Q: What does DFT (r2SCAN) give for ZrPdO3 in P-1, no. 2?
A: The volume is 12.0 Å³ per atom.